Formula  Symmetry  Case  Functional  Remark  Result
amorphous indium zinc oxide with an atomic In:Zn ratio of 1:3  -  Zn atom (bonded to 4 O; 2.52 Å from the defect) at interstitial H (charge +1; as a hydroxyl; nearest metals Zn at 2.4 Å, Zn at 2.5 Å, In at 2.6 Å, In at 2.9 Å and Zn at 2.9 Å)  HSE06 on r2SCAN geometries  such values missed their lab check; a learned potential made the glass; includes a lasting rearrangement of the glass  ⁶⁷Zn NMR quadrupolar coupling parameter C_Q -21.3 MHz
the reaction SiH4* + F* → SiH3* + HF* on Si-terminated HfSi(210) (axes b < c < a)  -  -  RPBE//rev-vdW-DF2  -  activation barrier with respect to the separately adsorbed reactants 1.76 eV
gaseous GeH3Et  -  name: ethylgermane  binary-encounter-Bethe (BEB) theory on G0W0 levels//ωB97X-D3(BJ)  not checked against measurements  energy of the electron-impact ionisation cross-section maximum 66 eV
amorphous gallium zinc oxide with an atomic Ga:Zn ratio of 5:1  -  O atom (bonded to 2 Ga and 1 Zn at 1.81 to 1.98 Å), pristine, quenched model 6  r2SCAN with semicore states  such values missed their lab check; a learned potential made the glass  ¹⁷O quadrupole coupling C_Q (eQV_zz/h) 4.76 MHz
Cu2O (red copper oxide)  Pn-3m, no. 224  Na-Na pair (Na_Cu–Na_Cu), charge 0, atom: O with 3 Cu at 1.83 to 1.86 Å and 2 Na at 2.20 to 2.41 Å, 1.8 Å from the defect  PBEsol ΔSCF on r2SCAN geometries  such values missed their lab check  O 1s core-level shift relative to the perfect crystal -0.65 eV
zinc-blende gallium(III) antimonide  F-43m, no. 216  S incorporated on the Sb sublattice (S_Sb), in the q = +1 charge state  r2SCAN  -  on-site IFC of S (isotropic) 5.0 eV/Å²
a free-standing (011) film of 8 cation layers cut from polar orthorhombic (Pca21) Hf0.5Zr0.5O2  -  polar axis c, Hf and Zr in alternate planes, with 1 × (O replaced by N on the positive face and H⁺ added on the negative face) per 37 Å² cell  r2SCAN+rVV10  not checked against measurements; the bare film is only metastable; sensitive to the arrangement of H  ionisation potential shift relative to the clean slab (measured from the bulk valence band maximum, averaged over the two faces) 0.00 eV
subsurface hydrogen occupying an interstitial position in Al-terminated Al3Ti(110)  -  hydrogen overlayer of 10.0 atoms/nm² (7 per cell), most loosely bound atom at its most stable interstitial site within a depth of 2.15 Å, others left adsorbed  rev-vdW-DF2  -  height h of H above the top atoms of the bare surface -1.07 Å; shortest H–Ti distance 1.80 Å; shortest H–Al distance 1.90 Å; distance from the H atom to its nearest H neighbor 2.20 Å; nearest-neighbor H–H distance between this atom and the rest of the layer 2.20 Å; atoms-in-molecules (AIM) charge of hydrogen -0.98 e